Within transition-state theory on ωB97M-V//r2SCAN+rVV10, the reaction HfCl4 → HfCl3* + Cl* at a full inhibitor layer of phenylphosphonic acid (bound by PhPO3H2 + OH* → PC6H5O3* + H* + H2O; 3.3 per nm²), less one molecule per cell, on amorphous HfO₂ with 6.7 OH/nm² (in-plane cell area 1.19 nm², pressure of the gas 10 Pa) (remark: not checked against measurements; in the adsorbed product the ligand only bridges to the surface; one patch of a glass that a learned potential made; the product can fall back, so it assumes a further step that takes 1 s; with estimated vibrations) is found to have a log10 of net reaction events per site per second at 150 °C, disregarding competing reactions of -5.6, a log10 of net reaction events per site per second at 250 °C, disregarding competing reactions of -4.5 and a log10 of net reaction events per site per second at 350 °C, disregarding competing reactions of -3.8.